Calculated properties

Formula, Symmetry, System, Functional, Cubic forces at classical thermal displacements percent of harmonic, Four phonon percent of heat carrying phonons scattering, Tunnelling percent of conductivity
ZnInAsTe, R3m, at 600 K, r²SCAN+rVV10, 28, 25, 2
zircon-type CeO4V, -, at 300 kelvin, r²SCAN+U, 14, 7, 4
LiCo5S8, F-43m, at 600 K, DFT (r2SCAN), 23, 8, 3
Na3BeAlSi2O8, P21212, at 600 K, DFT (r2SCAN), 21, 16, 41
As2GeZn, "P-4m2, No. 115", at 600 kelvin, DFT (r2SCAN), 23, 17, 1
InAlTe3, Cc, at 300 K, r²SCAN+rVV10, 19, 11, 2
P2S6Ti, "Fdd2, No. 43", at 300 kelvin, DFT (r2SCAN), 17, 17, 7
CdNaO4V, "Cmcm, No. 63", at 300 kelvin, DFT (r2SCAN), 16, 22, 19
P4Th3, "I-43d, No. 220", at 300 kelvin, DFT (r2SCAN), 14, 5, 4
Mg2Sb2Zn, "P3m1, No. 156", at 300 kelvin, DFT (r2SCAN), 26, 17, 14
Ba4GaO8Ta, "Cmmm, No. 65", at 300 kelvin, DFT (r2SCAN), 16, 7, 8
alpha-quartz-type AsGaO4, "P3121, No. 152", at 300 kelvin, DFT (r2SCAN), 16, 30, 8